First-principles data

formula & symmetry & system & functional & result \\
\hline
Mo1 Se8 Ti2 Zr1 & C2/m & (100) in-plane biaxial strain of +1.5% & r2SCAN+rVV10 & longest Se bond length in the first coordination shell 2.672 angstrom; strain along the (100) plane normal -1.353 % \\
Se & C2/c & at 2 GPa & rev-vdW-DF2 & longest Se bond length in the first coordination shell 2.444 angstrom; dilatation ΔV/V -11.82 % \\
Au1 K1 P1 Se3 & C2/m & uniaxial strain ∥ [100]: +2.4% & HSE06 hybrid DFT & longest Se bond length in the first coordination shell 2.417 angstrom; average transverse strain -0.415 % \\
As1 Ge1 Se1 & Pnna & - & r2SCAN+D3(BJ) & longest Se bond length in the first coordination shell 2.379 angstrom \\